First-principles data

When MoPd2(0001) (R-3m, No. 166) (20.2 Å slab) is calculated with r2SCAN+rVV10, the WF is 4.2 eV.
When Pt3V2(110) (I4/mmm, No. 139) (7.6 Å slab) is calculated with PBEsol, the WF is 5.0 eV.
When Nb3Ru(110) (Cmcm, No. 63) (10.4 Å slab) is calculated with PBEsol, the WF is 3.7 eV.
When Au2Ga4Sc3(001) (C2/m, No. 12) (14.6 Å slab) is calculated with rev-vdW-DF2, the WF is 4.3 eV.
When S4ScY4(101) (I4/m, No. 87) (9.1 Å slab) is calculated with PBEsol, the WF is 2.9 eV.
We ran r2SCAN+D3(BJ) on Al7Zn2(10-10) (P-31m, No. 162) (4.2 Å slab) and found that its WF is 4.4 eV.
When Au4Mn3(110) (I4/mmm, No. 139) (11.7 Å slab) is calculated with GAM (remark: not the ground state), the WF is 4.4 eV.
When AlNNbTi(11-20) (P-6m2, No. 187) (6.0 Å slab) is calculated with GAM, the WF is 3.5 eV.
When a (110) film of Sc4Ru3Si (about 9 Å thick (on the ordered crystal's own axes), with Os for the outermost Ru) is calculated with LDA, the WF is 4.5 eV.
We ran PBEsol on NSc6Sn2(111) (Fm-3m, No. 225) (15.4 Å slab) and found that its WF is 3.8 eV.
We ran r²SCAN on Au4MgYZn2(11-20) (R-3m, No. 166) (11.2 Å slab) and found that its WF is 4.2 eV.
We ran rVV10 on a two-dimensional structure of Nb2PtTe6 (C2/m, No. 12) (1L) and found that its WF is 4.7 eV.
We ran HSE06 on AgBaSi(11-20) (P63/mmc, No. 194) (4.4 Å slab) and found that its WF is 2.9 eV.
We ran r2SCAN+SOC on Cu13Pt2(010) (P-1, No. 2) (10.7 Å slab) and found that its WF is 4.6 eV.
When La2P3Pd4(100) (I-4m2, No. 119) (8.3 Å slab) is calculated with r²SCAN, the WF is 3.9 eV.
When lead at the gallium position (site 4 of 6) in a sheet of Ga3S2Se (1/18 substitution) is calculated with r²SCAN (remark: doubtful), the WF is 4.7 eV.
When PtSe4Y5(100) (I4/mmm, No. 139) (4.0 Å slab) is calculated with HSE06, the WF is 3.1 eV.
We ran HSE06 on the (100) surface of Fr2WOCl5 (I4mm) (14.3 Å film) and found that its WF is 4.6 eV.
When a (110) film of NbPt2 (about 10 Å thick) is calculated with HSE06 (remark: doubtful), the WF is 4.9 eV.
When a (001) film of Au2Cu3Al2 (about 13 Å thick (on the ordered crystal's own axes), with In for the outermost Al) is calculated with HISS (remark: doubtful), the WF is 4.3 eV.
We ran r2SCAN+SOC on HfN2Sc(11-20) (R-3m, No. 166) (9.5 Å slab) and found that its WF is 2.8 eV.
When the (100) surface of VTaC2 (C2/m) (6.5 Å film) is calculated with r²SCAN, the WF is 3.7 eV.
When the (001) surface of ScTiNi (Pnma) (11.0 Å film) is calculated with vdW-DF2, the WF is 3.4 eV.
When MoTa3(010) (Immm, No. 71) (9.2 Å slab) is calculated with r2SCAN+SOC, the WF is 4.8 eV.